HISS gives C on O's site with added H near the interface of amorphous HfO2 on amorphous In2O3 (6.4 Å into the amorphous In2O3 from interface 1) (remark: one site in one model; one charge is only metastable; includes a wider rearrangement of the stack; an unsure charge correction; the same calculation in HSE06 missed its lab check) a +7/+5 trap level above the valence band edge of amorphous In₂O₃ of 3.80 eV and a +5/+4 trap level above the valence band edge of amorphous In₂O₃ of 7.65 eV.